First-principles data

| formula | functional | remark | result |
|---|---|---|---|
| the reaction Ru(EtCp)* → Ru(cyclo[C(CHCH3)CHCHCHCH])* + H* on Ru(10-11) | harmonic transition-state theory on r2SCAN+rVV10//rev-vdW-DF2 | the same calculation in rev-vdW-DF2 missed its lab check on barriers | lg(k_fwd/s⁻¹) at 200 °C 7.6; lg(k_fwd/s⁻¹) at 300 °C 8.5; lg(k_fwd/s⁻¹) at 400 °C 9.2; log10 of the reverse rate constant in s⁻¹ at 300 °C, per site at unit coverages 2.7 |
| H loss from NH3* to give NH2* and H* on the Si-terminated (10-11) facet of hexagonal-phase MoSi2 | harmonic transition-state theory on optB88-vdW//rev-vdW-DF2 | the same calculation in rev-vdW-DF2 missed its lab check on barriers | lg(k_fwd/s⁻¹) at 200 °C 5.3; lg(k_fwd/s⁻¹) at 300 °C 6.6; lg(k_fwd/s⁻¹) at 400 °C 7.5; log10 of the reverse rate constant in s⁻¹ at 300 °C, per site at unit coverages -0.7; log10 of the reactive uptake coefficient per gas-surface collision at T = 300 °C -2.2 |
| dissociation of adsorbed H2O into adsorbed OH and H on Mo(110) | harmonic transition-state theory on r2SCAN+rVV10//rev-vdW-DF2 | the same calculation in rev-vdW-DF2 missed its lab check on barriers | lg(k_fwd/s⁻¹) at 200 °C 9.9; lg(k_fwd/s⁻¹) at 300 °C 10.3; lg(k_fwd/s⁻¹) at 400 °C 10.5; log10 of the reverse rate constant in s⁻¹ at 300 °C, per site at unit coverages -3.1; log10 of the reactive uptake coefficient per gas-surface collision at T = 300 °C 0.0 |
| the reaction O2* → 2 O* on Ir(211) | harmonic transition-state theory on rev-vdW-DF2 | this method missed its lab check on barriers; it probably has a faster way to split | lg(k_fwd/s⁻¹) at 200 °C 13.0; lg(k_fwd/s⁻¹) at 300 °C 13.0; lg(k_fwd/s⁻¹) at 400 °C 13.0; log10 of the reverse rate constant in s⁻¹ at 300 °C, per site at unit coverages -10.4; log10 of the reactive uptake coefficient per gas-surface collision at T = 300 °C 0.0 |
| surface reaction Rh(CH2CHCH)(CO)2_ads → Rh(CO)2_ads + CH2CHCH_ads over Rh(111) | harmonic transition-state theory on optB88-vdW//rev-vdW-DF2 | the same calculation in rev-vdW-DF2 missed its lab check on barriers; DFT didn't follow the whole path | lg(k_fwd/s⁻¹) at 200 °C 6.9; lg(k_fwd/s⁻¹) at 300 °C 8.1; lg(k_fwd/s⁻¹) at 400 °C 8.9; log10 of the reverse rate constant in s⁻¹ at 300 °C, per site at unit coverages 9.1 |
| the reaction Ir(CH3CH(CH2)CH3)F5* → IrF5* + CH3CH(CH2)CH3* on Al/Ir-terminated IrAl(110) | harmonic transition-state theory on r2SCAN+rVV10//rev-vdW-DF2 | the same calculation in rev-vdW-DF2 missed its lab check on barriers; a bond is so stretched that an adsorbate may be little more than its pieces; the barrier may be far too high, as the path may not begin at the reactant's lowest pose; only an estimate, as no saddle converged | lg(k_fwd/s⁻¹) at 200 °C 5.2; lg(k_fwd/s⁻¹) at 300 °C 6.4; lg(k_fwd/s⁻¹) at 400 °C 7.3 |